{"compound": "AgZn2GaS4", "space_group": "I-42m", "system": "(1 0 2) facet", "method": "r²SCAN+rVV10", "ionization energy [eV]": 6.06}
{"compound": "K2CuNbSe4", "space_group": "Fddd", "system": "(001) surface", "method": "r²SCAN+rVV10", "ionization energy [eV]": 4.70}
{"compound": "La3ScO6", "space_group": "Ia-3", "system": "(1 1 1) facet", "method": "DFT-r2SCAN", "ionization energy [eV]": 4.82}
{"compound": "LiCl", "space_group": "P63mc", "system": "(10-10) surface", "method": "r²SCAN+rVV10", "ionization energy [eV]": 7.76}
{"compound": "AgIn2AsS2", "space_group": "I-4m2", "system": "(0 0 1) facet", "method": "DFT-r2SCAN", "ionization energy [eV]": 5.52}
{"compound": "LaI3", "space_group": "Cmcm", "system": "(0 1 0) facet", "method": "r²SCAN+rVV10", "ionization energy [eV]": 6.24}
{"compound": "CaLa2GeO6", "space_group": "P21/c", "system": "(112) surface", "method": "DFT-r2SCAN", "ionization energy [eV]": 5.75}
{"compound": "Sr2Hf3O8", "space_group": "C2/m", "system": "(100) surface", "method": "DFT-r2SCAN", "ionization energy [eV]": 3.65}
{"compound": "SrGa2O(BO3)2", "space_group": "R-3c", "system": "(01-18) surface", "method": "DFT-r2SCAN", "ionization energy [eV]": 6.25}
{"compound": "Cu4O(AsO4)2", "space_group": "P-1", "system": "(010) surface", "method": "DFT-r2SCAN", "ionization energy [eV]": 6.81}
{"compound": "ScV3O9", "space_group": "C2/c", "system": "(1 0 -1) facet", "method": "DFT-r2SCAN", "ionization energy [eV]": 8.24}
{"compound": "BaMg2O3", "space_group": "Cmc21", "system": "(0 1 0) facet", "method": "DFT-r2SCAN", "ionization energy [eV]": 4.28}
{"compound": "Na2UTiO6", "space_group": "P21/c", "system": "(0 0 1) facet", "method": "DFT-r2SCAN", "ionization energy [eV]": 5.48}
{"compound": "Cs4MgF6", "space_group": "R-3c", "system": "(11-20) surface", "method": "r²SCAN+rVV10", "ionization energy [eV]": 5.76}
{"compound": "ordered In0.5Ga0.5As0.5P0.5", "space_group": "R3m", "system": "(11-20) facet", "method": "DFT-r2SCAN", "ionization energy [eV]": 5.11}
{"compound": "Rb2PtC2", "space_group": "P-3m1", "system": "(10-10) facet", "method": "DFT-r2SCAN", "ionization energy [eV]": 1.60}